DFT results

2H-MoSe$_2$, Cr interstitial defect; DD-RSH-CAM; distance from the Cr atom to its nearest neighbour, Se (charge +2) 2.55 Å; distance from the Cr atom to its nearest neighbour, Se (charge +1) 2.59 Å; distance from the Cr atom to its nearest neighbour, Se (charge 0) 2.59 Å